rev-vdW-DF2 predicts that Li3Ti4Cl11 [No. 143] has a mass density of 2.71 g cm⁻³ and an E_hull (compound itself excluded from the hull) of 59 meV per atom.
HSE06 predicts that KNiAlH6 [Imma] has a calculated band-gap energy of 1.90 eV.